First-principles data

compound & case & functional & remark & ¹⁷⁷Hf Fermi contact hyperfine interaction [MHz] & b(¹⁷⁷Hf) in A∥ = a + 2b [MHz] \\
\hline
m-HfO2 & point defect V(O), charge +1, spin 1/2, on the O site with 3 Hf at a mean 2.08 Å, about C1 symmetry, nucleus: Hf with 7 O at 2.04 to 2.24 Å, 6.25 Å from the atom with the most spin & HSE06 hybrid DFT & hardly checked against measurements for such a metal; the orbital term is left out, and may be large; the isotropic part lacks core polarization & 10.9 & 0.47 \\